Calculated properties

| crystal | space group | case | theory | remark | result |
|---|---|---|---|---|---|
| amorphous SiO2 with 4.1 × 10¹⁴ F atoms/cm² | - | etch step (*O)SiF3 + CF2(g) → SiF3-CF2-*O (CF2 inserting into the Si-O back bond; once the site has reacted with 2 HF), at a site with one Si that starts bonded to F at 1.56, F at 1.57, F at 1.57 and O at 1.60 Å, whose 1.60 Å bond breaks, 1.45 nm² cell | r2SCAN+rVV10 | one patch of a glass that a learned potential made; one site of one small amorphous model; the surface is metastable, as it has a lower form | zero-point energy term ΔZPE in the reaction barrier from the adsorbed state 0.07 eV; zero-point energy correction to the TS energy with respect to the isolated reactants 0.09 eV; ΔZPE_ads (before reaction) 0.02 eV; zero-point vibrational energy (ZPVE) contribution to the reaction energy from isolated reactants to product 0.12 eV |
| bare monoclinic HfO2(-111) | - | ligand transfer O* + GeF4 → O-GeF3* + F*, which hands F to a top Hf atom (originally bonded to 6 O), 1.31 nm² cell | ωB97M-V//r2SCAN+rVV10 | not checked against measurements; a higher saddle may lie on the way; the saddle covers only a later part of the step | barrier height measured from the adsorbed state 0.09 eV; energy of the transition state relative to the isolated reactants -2.76 eV; overall activation energy, taken as the largest climb from any state to a later one 0.09 eV |
| perovskite-phase BaTiO3 with 2 gadolinium substituted for barium and 1 barium vacancy for every 8 formula units | - | lowest arrangement found, stress-free, space group P4mm | PBEsol | not checked against measurements; functionals give different forms of the perovskite cell; 4f levels left out | calculated E_g 1.9 eV |
| F diffusing outward at the Rh(100) surface | - | 1.7 F atoms/nm², from its most stable site 2.15 to 4.3 Å deep to that on the surface | rev-vdW-DF2 + harmonic transition-state theory | not checked against measurements; the saddle leads to a state with a displaced host atom | base-10 logarithm of the rate constant in s⁻¹ at 200 °C 12.8; base-10 logarithm of the rate constant in s⁻¹ at 300 °C 12.8; base-10 logarithm of the rate constant in s⁻¹ at 400 °C 12.9 |
| Si(100)-(2×1), with one F on each dimer atom | - | etch step CF3(g) → CF3 (on the site's neighbour Si), with none of the surface's bonds parted (the first reaction of CF3• near the Si-Si back bond of (*Si)2(*SiF)SiF), 1.18 nm² cell | HSE06-D3(BJ)//r2SCAN+rVV10 | this method missed its lab check on barriers; another bond may react more easily; semilocal DFT tends to lower or remove radicals' barriers | barrier height ΔE‡ above the adsorbed pre-reaction complex 0.47 eV; E(TS) − E(separated reactants) 0.30 eV; reverse activation barrier 0.26 eV; effective barrier (largest energy rise from an earlier to a later state along the pathway) 0.47 eV |
| bare Ru(0001) | - | band of the Si-H stretch of SiH bonded to three Ru (one mode per cell) at the reacting site before the step Cl* + SiH3* → SiH3Cl (earlier: SiH3Cl dissociates at its bond to Cl), 1.0 nm² cell | r2SCAN+rVV10 | such values missed their lab check in r2SCAN+rVV10 | harmonic frequency 2205 1/cm; anharmonic frequency (Morse estimate) 2125 1/cm; ω_harm (D in place of H) 1588 1/cm |
| 2-atom Nb cluster on hydroxylated α-Al2O3(0001), with 15.3 bridging OH per nm² | - | unreacted with the surface | r2SCAN+rVV10 | this method missed its lab check; may include a change of the surface itself; rests on an intact structure that is metastable against reacting with the surface | E_upright/heaped − E_flat 0.41 eV |
| ordered Mg0.75Cd0.25Te | P-43m | B at the Mg position, an ordered alloy | r2SCAN+rVV10 | this charge state isn't settled | Bader charge of the B atom in charge state +1 0.15 e; Bader charge of the B atom in charge state -1 -0.36 e |